Computed values

- amorphous Zn53In22Ga16Sn9 oxide: r2SCAN with HSE06's shift (remark: a learned potential made the glass) n (λ = 633 nm) 2.061
- melt-quenched amorphous Hf–Y–Nb–Zr–O (19.5 at.% Hf, 6.7 at.% Y, 5.4 at.% Nb, 2 at.% Zr and 66.4 at.% O): r2SCAN+rVV10 (remark: a learned potential made the glass) ρ 7.722 g/cm^3, elastic modulus (E) 132 GPa, mean cation coordination number 6.52, avg. bond length 2.139 angstrom, per-atom formation energy -3.61 eV/atom
- amorphous B63Si20Mg17 oxide: r2SCAN with HSE06's shift (remark: a learned potential made the glass) calculated optical band gap (Tauc) 7.24 eV, n (λ = 633 nm) 1.501
- melt-quenched amorphous Si24.7Ta7.4O67.9: r2SCAN (remark: a learned potential made the glass) ΔE_form -2.916 eV/atom
- amorphous Si62Mg38 oxynitride with 55% N: r2SCAN (remark: a learned potential made the glass) low-frequency dielectric constant 9.55
- melt-quenched amorphous AsTeSe (atomic ratio As:Te:Se = 40:49.2:10.8): r2SCAN+D3 (remark: a learned potential made the glass) ΔE_form 0.0867 eV/atom
- melt-quenched amorphous B–Si–O–N (22.2 at.% B, 19.7 at.% Si, 29.1 at.% O and 29.1 at.% N): r2SCAN (remark: a learned potential made the glass) low-frequency dielectric constant 5.23
- melt-quenched amorphous B–Mg–Si–O–N (20.9 at.% B, 11.5 at.% Mg, 10.2 at.% Si, 46 at.% O and 11.5 at.% N): r2SCAN (remark: a learned potential made the glass) low-frequency dielectric constant 5.81
- melt-quenched amorphous AsSbS (atomic ratio As:Sb:S = 7:38:55): r2SCAN with HSE06's shift (remark: a learned potential made the glass) n (λ = 1550 nm) 2.917
- amorphous Sb33Ge31S36: r2SCAN+rVV10 (remark: a learned potential made the glass) ρ 4.599 g/cm^3, elastic modulus (E) 33.1 GPa, average atomic coordination 3.00, avg. bond length 2.534 angstrom, per-atom formation energy -0.0672 eV/atom
- melt-quenched amorphous GeSbSe (atomic ratio Ge:Sb:Se = 38:29:33): r2SCAN with HSE06's shift (remark: a learned potential made the glass; this method failed a lab check: Tauc gap, between like materials) calculated optical band gap (Tauc) 0.420 eV
- amorphous Al45Si41Sc14 oxide: HSE06 (remark: a learned potential made the glass) calculated Eg including tail states 5.62 eV
- melt-quenched amorphous Al32.3Mg9.6O58.1: r2SCAN (remark: a learned potential made the glass) low-frequency dielectric constant 9.51
- melt-quenched amorphous Hf–Zr–Y–Ti–O (17.3 at.% Hf, 9.9 at.% Zr, 4.1 at.% Y, 2.7 at.% Ti and 66 at.% O): r2SCAN with HSE06's shift (remark: a learned potential made the glass) calculated optical band gap (Tauc) 4.53 eV, n (λ = 633 nm) 2.126
- melt-quenched amorphous GeSbTe (atomic ratio Ge:Sb:Te = 49:19:32): r2SCAN with HSE06's shift (remark: a learned potential made the glass) n (λ = 1550 nm) 4.937
- amorphous Si35N33H21C11 at 2.278 g/cm³: r2SCAN with HSE06's shift (remark: a learned potential made the glass; this method failed a lab check: refractive index) n (λ = 633 nm) 2.067